Formula; Case; Functional; Remark; Band position (harmonic approximation) [cm-1]
α-quartz SiO2(10-10) with 7.6 vicinal silanols per nm²; gain peak (mostly the symmetric C-H stretch of CH3 bonded to Si) in the infrared difference spectrum (after less before, reacting groups only, field normal to the surface, 20 cm-1 line width) of the step O-H* + SiMe3(NMe2) → O-SiMe3* + HNMe2, 1.3 nm² cell; r2SCAN+rVV10; "such values missed their lab check in r2SCAN+rVV10; the product may have lower forms"; 3023